rhombohedral Pd4Lu3 [R-3, rhombohedral] by anisotropic Eliashberg theory in r²SCAN → anisotropic Migdal–Eliashberg critical temperature T_c calculated with r²SCAN 0.0 K
Y2RuO6 [P21/c], (001) surface by DFT-r2SCAN → surface energy 0.74 J/m²
AgCuZnGeTe4 [I-4] by r²SCAN+rVV10 → cell volume per atom 28.4 Å³/atom
cubic TiMg6O8 [Fm-3m, cubic] by Boltzmann equation in r²SCAN → relative coherence contribution to the lattice thermal conductivity at 300 K (r2SCAN) 5.79 %, ratio of κ_L in the most conductive direction to that in the least conductive at 300 K (Boltzmann transport, r²SCAN) 1.00, lowest directional κ_L at 300 K (r2SCAN, phonon BTE) 12.59 W/mK, r2SCAN average phonon linewidth-to-frequency ratio at 300 K 1.4 %, average κ_L at 300 K (BTE, r2SCAN) 12.59 W/mK
rhombohedral In2Ti2N [R-3m, rhombohedral] by DFT-r2SCAN → ratio of the two largest principal plasma energies (smaller/larger) 1, solar absorptance of a flat surface 43 %, visible light transmittance of a film 200 nm thick 0.00 %, negative of the ratio of the real to the imaginary part of the permittivity at 555 nm 0.00, reflectivity at 555 nm 57 %, variation of reflectance R with polarisation at 555 nm 6 points
cubic Cr4GaTe8 [F-43m, cubic] by r²SCAN, at 300 K with vibrations → r2SCAN volume at 300 K including vibrational effects 28.14 Å³/atom
Li2Ga7 [R3m] by DFT-r2SCAN (remark: without LO-TO splitting) → highest Γ-point phonon frequency 320 cm⁻¹
tetragonal Ga2SbP(110) surface [I-42d, tetragonal] by r²SCAN+rVV10 → surface energy 0.82 J/m²
hexagonal Gd2CCl [P63/mmc, hexagonal] by r²SCAN, Reuss's bound at 300 K → r2SCAN-calculated K_Reuss at 300 K 69.3 GPa
orthorhombic tin monosulfide (SnS) [Cmc21, orthorhombic] by r²SCAN+rVV10 → ΔE_f -0.52 eV/atom [measured: SnS (Pnma): formation enthalpy -100 kJ/mol (298 K)]
monoclinic Cu2Sr4O7 [P21/c, monoclinic] by GLLB-SC → calculated E_g,dir − E_g (GLLB-SC) 0.13 eV
tetragonal PbCo2Zr2 [P4/mbm, tetragonal] by DFT-r2SCAN → largest atomic magnetic moment 1.48 μ_B, magnetisation μ_0M 0.00 T, magnitude of the spin polarisation of the Fermi-level density of states 0.00 %, magnetic energy difference ΔE = E_other − E_FM (lowest-energy other order) -65 meV per magnetic atom